First-principles data

SiO₂(101) (α-cristobalite, single SiOH: 4.9 nm⁻²), C atom (in a molecule with no bond to the surface; bonded to N and 3 C) of intact adsorbed tBuNH2, areal coverage of 0.61 per square nanometer by PBEsol ΔSCF on r2SCAN+rVV10 geometries (remark: not checked against measurements) => core-level C 1s binding-energy shift (relative to C bonded to N and 3 C in gaseous tBuNH2) 0.12 eV
clean monoclinic HfO₂(001) surface, C atom (bonded to 2 C and O) of intact adsorbed hexafluoroacetylacetone (enol), areal coverage of 0.95 per square nanometer by r2SCAN ΔSCF on r2SCAN+rVV10 geometries (remark: not checked against measurements; the surface is metastable, as it has a lower form; at best metastable, as a reacted form is lower; a bond of the surface opens) => C 1s core-level shift (CLS) with respect to the C atom of the free Hhfac molecule that is bonded to O and 2 C and lies 1.23, 1.43 and 1.54 Å from its heavy neighbours -1.90 eV, initial-state part of the C 1s shift (relative to C bonded to O and 2 C in gaseous Hhfac, 1.23, 1.43 and 1.54 Å from its heavy neighbours) -0.56 eV, final-state (screening) part of the C 1s shift (relative to C bonded to O and 2 C in gaseous Hhfac, 1.23, 1.43 and 1.54 Å from its heavy neighbours) -1.34 eV